formula & space group & system & method & remark & result \\
\hline
non-crystalline InGaZnO$_4$ formed by cooling at 270 kelvin per picosecond & - & H atom (neighbours Zn at 1.55 Å (which has 2 O), Zn at 1.88 Å (4 O); nearest O at 2.43 and 2.64 Å) at an O vacancy with one H 2.1 Å away (charge -1; as H on metal; the missing O was bonded to 1 Ga and 3 Zn; the metals nearest to the vacant site are Ga at 1.7 Å, Zn at 1.8 Å, Zn at 2.0 Å, Zn at 2.6 Å and Zn at 2.7 Å) & HSE06 on r²SCAN geometries & such values missed their lab check, which had only other elements; a learned potential made the glass; it may ionize in a larger cell; metals trap two of the electrons, and in HSE06 such forms are almost never as stable as charge +1; includes a lasting rearrangement of the glass & C_Q (e²qQ/h) of ²H 0.095 MHz; quadrupolar asymmetry parameter η$_Q$ 0.02 \\
Cl/Si(100)-(2×1) (1 ML, one Cl per dimer atom) & - & B atom (in BH3; bonded to 3 H, and to 2 Si of the surface) of reacted BH3 (inserted into a surface Si-Si bond), adsorbate coverage of 0.85 per nm² & r²SCAN on r²SCAN+rVV10 geometries & other products may be lower & ground-state partial charge on B from Bader analysis 0.61 e; Bader charge on B in the core-hole state, including the charge of the hole -1.01 e; core-hole-induced increase in the adsorbate's Bader electron count (overestimates CT) 0.63 \\
gaseous RhF3 & - & name: rhodium trifluoride & binary-encounter-Bethe (BEB) theory on Hartree-Fock orbitals with an ωB97M-V threshold & not checked against measurements & total ionization cross section at an incident electron energy of 12 eV 0.00511 Å²; total ionization cross section at an incident electron energy of 15 eV 0.0846 Å² \\
interstitial H in amorphous In-Ti-O with an In/Ti atomic ratio of 5/1 & - & realization no. 4 of the 155-atom cell, electron chemical potential at the CBM, atomic reference ½H$_2$ & DFT-r2SCAN & a learned potential made the glass; not checked against measurements; includes a lasting rearrangement of the glass & minimum E$_{form}$ over sites (q = -1, hydroxyl next to 2 trapped electrons) 0.23 eV \\
amorphous oxide of In and Zn in the atomic ratio 2:1 & - & Zn atom (neighbours O at 1.99, 2.00 and 2.02 Å; H at 1.67 Å; nearest metal Zn at 3.02 Å; 1.67 Å from the defect) at interstitial H (charge -1; as H on metal; nearest metals Zn at 1.7 Å, In at 2.0 Å, Zn at 2.5 Å, In at 3.1 Å and In at 3.3 Å) & HSE06 on r²SCAN geometries & such values missed their lab check; a learned potential made the glass; usually not the lowest form at this charge; includes a lasting rearrangement of the glass & ⁶⁷Zn quadrupolar coupling constant C_Q -16.1 MHz; quadrupolar asymmetry parameter η$_Q$ 0.79 \\
non-crystalline In–Ga–Zn oxide with [In]:[Ga]:[Zn] = 1:4:1 & - & O atom (neighbours Ga at 1.82 Å (which has 4 O), Zn at 1.93 Å (3 O), In at 2.11 Å (6 O)), defect-free, melt-quenched sample 4, broadened by 1 eV, energy scale aligned to the experimental peak of ZnO & r²SCAN with half a core hole & such values missed their lab check; a learned potential made the glass & O K-edge XANES onset energy at σ = 0.25 Mb 532.21 eV; center of mass of the O K-edge XAS spectrum between 528 and 548 eV 538.77 eV; O K-edge XAS peak position (1st of 3 peaks) 535.1 eV; photon energy of O K-edge absorption peak 2 of 3 539.5 eV; hν at O K-edge XAS peak 3 of 3 543.5 eV \\
elementary step CH$_2$CCHCCH* → CH$_2$CCHCC* + H* on the Al/Cu-terminated η2-CuAl(001) surface, with cell axes ordered b < c < a & - & - & harmonic transition-state theory on r²SCAN+rVV10//rev-vdW-DF2 & the same calculation in rev-vdW-DF2 missed its lab check on barriers & log₁₀ of the forward rate constant k$_f$ (s⁻¹) at 200 °C 4.7; log₁₀ of the forward rate constant k$_f$ (s⁻¹) at 300 °C 6.2; log₁₀ of the forward rate constant k$_f$ (s⁻¹) at 400 °C 7.3; log10 of the reverse rate constant in s⁻¹ at 300 °C, per site at unit coverages 6.2; log10 of the reaction probability per incident gas molecule at 300 °C 0.0 \\
reconstructed β-Si$_3$N$_4$(0001) surface, free of adsorbates & - & one impact of a neutral 15 eV Ar atom, normal incidence, aimed at a point 0.1 Å from the middle of the widest gap between the top atoms, trajectory passing 0.24 Å from N 1.7 Å below the top and 1.54 Å from Si 1.9 Å below the top, slab at 0 K, depth measured down from the host's highest atom, negative above it & r²SCAN molecular dynamics & one trajectory, not a mean & r(projectile–nearest atom) at t = 84.5 fs 2.62 angstrom; r(projectile–nearest atom) at t = 98.6 fs 2.96 angstrom; r(projectile–nearest atom) at t = 112.6 fs 3.15 angstrom; r(projectile–nearest atom) at t = 127.7 fs 3.44 angstrom; r(projectile–nearest atom) at t = 141.7 fs 3.74 angstrom \\
bare CoSi2(111), ending in a Si-Co-Si trilayer & - & Hf atom (bonded to 4 I, and to Co and 3 Si of the surface) of intact adsorbed HfI4, coverage 0.91 per nm² & r²SCAN+rVV10 & at best metastable, as a reacted form is lower & smallest bond length d(Hf–I) 2.70 angstrom; Hf-I bond length (max) 3.11 angstrom; adsorbate–substrate bond distance d(Hf–Co) 2.54 angstrom; shortest Hf–Si_surf bond distance 2.97 angstrom; maximum bond length r$_{max}$(Hf–Si_surf) 3.10 angstrom; height z (z = 0 at the top heavy atom of the adsorbate-free surface) 2.1 angstrom \\
amorphous oxide of In and Ga in the atomic ratio 3:1 & - & O atom (bonded to 2 In and 2 Ga; 2.74 Å from the defect) at an O vacancy (charge +2; the missing O was bonded to 3 In; nearest metals In at 2.4 Å, In at 2.6 Å, In at 2.8 Å, In at 2.8 Å and Ga at 2.9 Å) & DFT-r2SCAN & such values missed their lab check; a learned potential made the glass & nuclear quadrupole coupling constant C_Q of ¹⁷O 4.36 MHz; quadrupolar asymmetry parameter η$_Q$ 0.02 \\
wurtzite GaN with Zn on 8.33% of the cation sites and Ge on 8.33% of the cation sites & - & stress-free, one quasi-random Ga40Zn4Ge4N48 cell, uniform polarization reversal through the layered hexagonal structure & DFT (LDA) & the same calculation in r2SCAN+rVV10 missed its lab check; real films switch at far lower fields & E$_c$,int from the path's maximum slope, forward direction 39.3 MV/cm; intrinsic switching field from the maximum slope of the energy path, backward 39.6 MV/cm \\
zircon-type HfSiO$_4$ & - & F–Si defect pair (FO–SiHf), in the q = +1 charge state & DFT-r2SCAN & such values missed their lab check & O 1s initial-state CLS (binding-energy scale, perfect-crystal reference) of one atom at a distance of 1.8 Å from the defect centre 0.88 eV; initial-state O 1s core-level binding-energy shift relative to the perfect crystal, averaged over 2 atoms 2.0 Å from the defect center 1.02 eV; O 1s initial-state CLS (binding-energy scale, perfect-crystal reference) of one atom at a distance of 2.6 Å from the defect centre -0.68 eV; O 1s initial-state CLS (binding-energy scale, perfect-crystal reference) of one atom at a distance of 2.8 Å from the defect centre 1.25 eV; O 1s initial-state CLS (binding-energy scale, perfect-crystal reference) of one atom at a distance of 2.9 Å from the defect centre 1.41 eV; initial-state O 1s core-level binding-energy shift relative to the perfect crystal, averaged over 2 atoms 3.3 Å from the defect center 0.35 eV \\
gas-phase protolytic ligand exchange between YCl3 and (CH3)2NNH2 forming Y(CH3N(CH3)NH)Cl2 and HCl & - & - & ωB97X-D3(BJ) & - & length of the newly formed Y–N bond in the first product 2.12 angstrom; Mayer bond order of the new Y-N bond in the first product 1.16; Y Hirshfeld charge (first product) 0.77 e; length of the new hydrogen–chlorine bond in the second reaction product 1.28 angstrom; Mayer bond index for the H-Cl bond formed in the second product 0.99 \\
gaseous SbClBr2 & - & name: dibromochloroantimony & G0W0@ωB97X-D3(BJ)//ωB97X-D3(BJ) & not checked against measurements & BE of occupied level 8 (levels counted from the highest, degeneracies grouped) 13.7 eV; BE of occupied level 9 (levels counted from the highest, degeneracies grouped) 18.2 eV; BE of occupied level 10 (levels counted from the highest, degeneracies grouped) 24.4 eV; BE of occupied level 11 (levels counted from the highest, degeneracies grouped) 25.6 eV \\
interstitial O atom in the vicinity of the a-Al$_2$O$_3$/a-In$_3$GaZn$_2$O$_8$ interface & - & located 2.2 Å from interface 1 within a-Al$_2$O$_3$, at q = +2 bonded to 1 Al + 1 In + 1 O, at q = -2 bonded to 2 Al + 1 In & DFT-HSE06 & one site in one model; not converged with the cell's size; this method missed its lab check & (0/-1) charge transition level above the a-In$_3$GaZn$_2$O$_8$ VBM 2.00 eV; E$_{CBM}$(a-In$_3$GaZn$_2$O$_8$) − ε(0/-1) 0.26 eV; (0/-1) charge transition level above the a-Al$_2$O$_3$ VBM 1.94 eV; E$_{CBM}$(a-Al$_2$O$_3$) − ε(0/-1) 3.50 eV \\
α-cristobalite SiO2(101) with 4.9 single silanols per nm² & - & band of the bend of CH bonded to two C and Ir (mixed with the twist of CH2 bonded to two C; the 3rd highest in wavenumber of 8 such; one mode per cell) at the reacting site after the step O-H* + Ir(EtCp)(cod) → O-Ir(cod)* + EtCpH (cod = 1,5-cyclooctadiene), 1.6 nm² cell & rev-vdW-DF2 & not checked against measurements; the product may have lower forms & IR intensity per cell with the field normal to the surface 2.2 km/mol \\
NbSi$_2$ & P6$_2$22 & C trapped at a vacancy of Si, 3 Si around C, vacancy creation plus C insertion, diamond and elemental Si reservoirs & DFT-r2SCAN & not checked against measurements & E$_{sol}$ (no ZPE) 3.34 eV \\
reaction Pt(CH3)3(Cp)* → Pt(cyclo[CCHCHCHCH])(CH3)3* + H* on Si-terminated PtSi(011) (axes b < a < c) precovered with 5.7 Cl per nm² & - & slab area 1.58 × 10⁻¹⁴ cm² per cell & harmonic transition-state theory on RPBE//rev-vdW-DF2 & the surface itself rearranges; the layer rearranges into a higher form than its reference, and a lower one may exist; may be too fast, as any rise to the separated fragments isn't counted; the reactant is unbound in this method, so this means little & log₁₀ of the forward rate constant k$_f$ (s⁻¹) at 200 °C -13.6; log₁₀ of the forward rate constant k$_f$ (s⁻¹) at 300 °C -9.2; log₁₀ of the forward rate constant k$_f$ (s⁻¹) at 400 °C -6.0 \\
amorphous oxide of Ga and Zn in the atomic ratio 1:1 & - & O atom (bonded to 3 Ga; 2.71 Å from the defect) at interstitial H (charge -1; as H on metal; nearest metals Zn at 1.7 Å, Zn at 1.7 Å, Ga at 3.1 Å, Ga at 3.2 Å and Ga at 3.4 Å) & LAK on r²SCAN geometries & such values missed their lab check; a learned potential made the glass; usually not the lowest form at this charge & nuclear quadrupole coupling constant C_Q of ¹⁷O 4.97 MHz \\
Si on N's site with added H near the interface of Si3N4 on the polar faces of GaN & - & d = 3.9 Å into GaN, interface 1: Ga-polar GaN(0001)/Si$_3$N$_4$ & DFT-HSE06 & one site in one model; shallow levels aren't counted; includes a wider rearrangement of the stack; its depth differs with its charge & stable defect charge at E$_F$ − E$_V$ = 0, with E$_V$ that of GaN 4 e; equilibrium charge state with E$_F$ at the conduction band edge of GaN 0.00 e \\
amorphous oxide of Ga and Zn in the atomic ratio 2:1 & - & Ga atom (bonded to 4 O; 3.74 Å from the defect) at interstitial H (charge -1; as a hydroxyl; nearest metals Ga at 2.4 Å, Zn at 2.7 Å, Ga at 2.8 Å, Ga at 3.0 Å and Ga at 3.0 Å) & DFT-r2SCAN & not checked against measurements; a learned potential made the glass; metals trap two of the electrons; without the cell's charged background, about 0.2 eV higher per unit of positive charge; with the core hole its sign may differ & ΔE$_B$(Ga 1s, initial state) with respect to the pristine-film Ga average -0.01 eV; ΔE$_B$(Ga 1s, initial state) with respect to the same site in the defect-free cell -0.15 eV \\
Zr & P6$_3$/mmc & La diffusion by exchange with a vacancy, substituting for Zr, as a complex with a vacant Zr site & DFT-r2SCAN & - & magnetic moment of La in the lowest-energy state 0 μ_B; relaxation volume Ω$_{rel}$ of the lowest-energy state -2.1 Å^3; minimum La-Zr distance in the ground state 3.08 angstrom \\
gas-phase protolysis Al(CH3CH(CH3)O)(CH3)2 + CH3C(O)OH → Al(CH3CH(CH3)O)(CH3C(O)O)(CH3) + CH4 & - & - & ωB97X-D3(BJ) & - & length of the reacting Al–C bond in the first reactant 1.95 angstrom; Mayer bond order of the reacting Al-C bond in the first reactant 1.08; net charge on the Al atom in reactant 1 by Hirshfeld partitioning 0.61 e; r(H-O) for the reacting bond of reactant 2 0.97 angstrom; Mayer bond index for the H-O bond that reacts in the second reactant 0.95 \\
amorphous oxide of In and Zn in the atomic ratio 1:5 & - & In atom (with a share of the trapped electrons; neighbours O at 2.05, 2.11 and 2.18 Å; nearest metal Zn at 2.73 Å; 1.8 Å from the defect) at an O vacancy (charge 0; the missing O was bonded to 1 In and 3 Zn; nearest metals Zn at 1.7 Å, In at 1.8 Å, Zn at 2.1 Å, Zn at 2.2 Å and Zn at 3.2 Å) & LAK on r²SCAN geometries & such values missed their lab check, which had only other elements; a learned potential made the glass; includes a lasting rearrangement of the glass & C_Q (e²qQ/h) of ¹¹⁵In 273 MHz; quadrupolar asymmetry parameter η$_Q$ 0.50 \\